Computed values

| compound | space group | system | method | work function [eV] |
|---|---|---|---|---|
| Ti4Ag3 | I4/mmm | (110) surface, 10.2 Å film | PBEsol | 4.0 |
| LaYAl2 | P4/mmm | (110) surface, 10.3 Å film | PBEsol | 3.0 |